rocksalt InTe, (210)-oriented surface by PBE => surface energy 0.23 J/m2
delta-NiIn (space group Pm-3m), (211)-oriented surface, NSP calculation by r2SCAN+rVV10 => surface energy 1.50 J/m2
orthorhombic NiSe2, (101)-oriented surface by r2SCAN+rVV10 => surface energy 0.61 J/m2
CsPt5GaBi2 (space group P4/mmm), (001) surface, another cut by r2SCAN+rVV10 => surface energy 0.59 J/m2
Th2H(NH2)N2 (space group Cm), (11-3) surface by r2SCAN+rVV10 => surface energy 0.40 J/m2
BaRu2Ge2 (space group I4/mmm), (001)-oriented surface, different surface termination by r²SCAN => surface energy 0.96 J/m2
Sc2ZrAl (space group I4/mmm), (100)-oriented surface by PBE => surface energy 1.42 J/m2
CsIrGe (space group P4/nmm), (001)-oriented surface by PBE => surface energy 0.03 J/m2
LuTeBr (space group P21/m), (10-2)-oriented surface by r2SCAN+D4 => surface energy 0.19 J/m2
Sr3Pd2As3 (space group Cmcm), (001)-oriented surface by r²SCAN => surface energy 0.70 J/m2
CsRh2Pb6 (space group P4/mbm), (001)-oriented surface by PBE => surface energy 0.18 J/m2
SrTh4Co3Ni (space group Pmmn), (001)-oriented surface, NSP calculation by r2SCAN+rVV10 => surface energy 0.45 J/m2
Pa3Sc (space group Pm-3m), (211)-oriented surface by PBE => surface energy 1.57 J/m2
Ra3SbN (space group Pm-3m), (110)-oriented surface by r2SCAN+rVV10 => surface energy 0.46 J/m2
WGe2 (space group I4/mmm), (101) surface by r2SCAN+rVV10 => surface energy 1.81 J/m2
rock-salt TaC (space group Fm-3m), (100) surface by PBE => surface energy 1.56 J/m2 [expt.: TaC (phase not stated): mean surface energy = 1.29 J/m² (1373 K)]
ordered Zr0.5Ti0.5O (space group P-6), (10-11)-oriented surface by r²SCAN => surface energy 2.03 J/m2
LaRu3C (space group Pm-3m), (111)-oriented surface by r²SCAN => surface energy 1.83 J/m2
ferroelectric NaNO2, (110)-oriented surface by r2SCAN+rVV10 => surface energy 0.25 J/m2
Zr2RePd (space group Fm-3m), (331)-oriented surface by r2SCAN+rVV10 => surface energy 2.34 J/m2
LaPtGe (space group I41md), (101)-oriented surface by r²SCAN => surface energy 1.24 J/m2
BaCdO2 (space group Pnma), (011) surface by r2SCAN+rVV10 => surface energy 1.06 J/m2
Ba2RhIrSb2 (space group P-4m2), (001) surface by r2SCAN+rVV10 => surface energy 0.31 J/m2
ThPtSi (space group I41md), (112) surface by r2SCAN+rVV10 => surface energy 1.56 J/m2
Hf2GaSb3 (space group P-4m2), (001)-oriented surface by PBE => surface energy 0.77 J/m2
Hf2PON (space group P3m1), (01-13)-oriented surface by r²SCAN => surface energy 1.51 J/m2
B2 OsSi, (211)-oriented surface by PBE => surface energy 2.06 J/m2
NaNi2Si2 (space group I4/mmm), (001) surface, another cut, no spin by r²SCAN => surface energy 0.97 J/m2
Pb2CdO3 (space group P-3), (0001)-oriented surface by r2SCAN+rVV10 => surface energy 0.14 J/m2
AcCu (space group Pnma), (001)-oriented surface by r²SCAN => surface energy 0.83 J/m2
LiPtGa2 (space group Fm-3m), (111)-oriented surface by PBE => surface energy 0.77 J/m2
kagome metal CsTi3Bi5, (0001)-oriented surface by r2SCAN+rVV10 => surface energy 0.28 J/m2